Computed values

r²SCAN run on Sn2Ge5Se7 (R-3m, no. 166) finished: density = 5.811 g/cm³, mean distance to the nearest neighbour = 2.847 Å, lattice constant a = 4.047 Å, lattice constant c = 69.72 Å, mean distance from the Se site to its 6 nearest neighbours = 2.867 Å
r²SCAN run on Hf4SnBN4 (I4/m) finished: density = 12.00 g/cm³, mean distance to the nearest neighbour = 2.240 Å, lattice constant a = 7.456 Å, lattice constant c = 4.477 Å, mean distance from the Sn site to its 6 nearest neighbours = 2.403 Å
HSE run on rock salt YN, -0.8% (110) biaxial strain finished: density = 5.964 g/cm³, mean distance to the nearest neighbour = 2.419 Å, shortest distance from Y to its first shell of neighbours = 2.419 Å, longest distance from Y to its first shell of neighbours = 2.434 Å, strain normal to the (110) plane = 0.394 % [observed: unstrained YN (Fm-3m): density 5.9 g/cm³]
r²SCAN run on Ni3Fe (P63/mmc, no. 194) finished: density = 8.887 g/cm³, mean distance to the nearest neighbour = 2.468 Å, lattice constant a = 4.976 Å, lattice constant c = 4.041 Å, shortest distance from Ni to another atom = 2.461 Å
GGA-PBEsol run on Ti3Pb5 (Pmmm, no. 47) finished: density = 10.60 g/cm³, mean distance to the nearest neighbour = 2.972 Å, lattice constant a = 4.165 Å, lattice constant b = 4.235 Å, lattice constant c = 10.47 Å, mean distance from the Pb site to its 12 nearest neighbours = 3.260 Å
r²SCAN run on In5NAs2Sb2 (R3m) finished: density = 5.754 g/cm³, mean distance to the nearest neighbour = 2.544 Å, lattice constant a = 4.288 Å, lattice constant c = 53.37 Å, mean distance from the In site to its first shell of neighbours = 2.637 Å
r²SCAN run on Sn2Ge3Se5 (Immm, no. 71) finished: density = 5.833 g/cm³, mean distance to the nearest neighbour = 2.841 Å, lattice constant a = 4.074 Å, lattice constant b = 5.794 Å, lattice constant c = 20.51 Å, mean distance from the Se site to its 6 nearest neighbours = 2.894 Å
GGA-PBEsol run on ScIrNiGe2 (I-4m2, no. 119) finished: density = 9.382 g/cm³, mean distance to the nearest neighbour = 2.510 Å, lattice constant a = 3.882 Å, lattice constant c = 10.36 Å, mean distance from the Ir site to its 4 nearest neighbours = 2.392 Å
GGA-PBEsol run on YFeTl5 (I4/mmm) finished: density = 11.64 g/cm³, mean distance to the nearest neighbour = 2.923 Å, lattice constant a = 6.599 Å, lattice constant c = 15.29 Å, mean distance from the Tl site to its first shell of neighbours = 3.199 Å
GGA-PBEsol run on TiNbCd8 (P4/m) finished: density = 8.750 g/cm³, mean distance to the nearest neighbour = 2.981 Å, lattice constant a = 6.747 Å, lattice constant c = 4.336 Å, mean distance from the Cd site to its 12 nearest neighbours = 3.035 Å
r²SCAN+D3(BJ) run on Sn3SiS4Se4 (P2/m, no. 10) finished: density = 4.836 g/cm³, mean distance to the nearest neighbour = 2.521 Å, lattice constant a = 6.159 Å, lattice constant b = 3.660 Å, lattice constant c = 12.62 Å, β of the conventional cell = 90.64 °
r²SCAN run on Ti3Te4 (P63/m) finished: density = 5.800 g/cm³, mean distance to the nearest neighbour = 2.758 Å, lattice constant a = 10.59 Å, lattice constant c = 3.855 Å, mean distance from the Ti site to its 5 nearest neighbours = 2.773 Å
r²SCAN run on BaZrO3 (I4/mcm, no. 140) finished: density = 6.174 g/cm³, lattice constant a = 5.946 Å, lattice constant c = 8.416 Å, mean distance from the Ba site to its first shell of neighbours = 2.949 Å [observed: BaZrO3 (cubic, Pm-3m): density 6.26 g/cm³ (theoretical density)]
GGA-PBEsol run on ZnNi3 (I4/mmm) finished: density = 9.217 g/cm³, mean distance to the nearest neighbour = 2.477 Å, lattice constant a = 3.547 Å, lattice constant c = 6.916 Å, mean distance from the Zn site to its 12 nearest neighbours = 2.487 Å
r²SCAN run on CaAs2O4 (I4/mmm, no. 139) finished: density = 4.651 g/cm³, mean distance to the nearest neighbour = 1.975 Å, lattice constant a = 3.108 Å, lattice constant c = 18.77 Å, mean distance from the As site to its 6 nearest neighbours = 2.273 Å
HSE run on Sc4C3 (I-43d, no. 220), +0.5% (001) biaxial strain finished: density = 3.806 g/cm³, mean distance to the nearest neighbour = 2.247 Å, shortest distance from Sc to its first shell of neighbours = 2.246 Å, longest distance from Sc to its first shell of neighbours = 2.254 Å, strain normal to the (001) plane = -0.290 %